First-principles data

Crystal; Case; Method; Remark; Piezoelectric charge coefficient (d33) [pm/V]; Piezoelectric charge coefficient (d31) [pm/V]; Piezoelectric charge coefficient (d32) [pm/V]; Piezoelectric charge coefficient (d15) [pm/V]; Piezoelectric charge coefficient (d24) [pm/V]; Substrate-clamped piezoelectric response d33,f along c [pm/V]
polar orthorhombic (Pca21) ZrO2 with Tm on 6.25% of the cation sites and compensating vacancies on 1.56% of the O sites; stress-free, one quasi-random Zr30Tm2O63 cell, single domain, axis 1 the long one and 3 along the polarization as counted from fluorite; DFT-r2SCAN; not checked against measurements; -1.6; -2.6; -3.1; -3.1; 8.9; -3.39
HfO2 (polar orthorhombic, No. 29) doped with La and V on 9.38% and 9.38% of the cation sites respectively; stress-free, one quasi-random Hf26La3V3O64 cell, single domain, axis 1 the long one and 3 along the polarization as counted from fluorite; DFT (LDA); not checked against measurements; -5.4; -65.3; -2.9; -3.1; 4.6; -9.02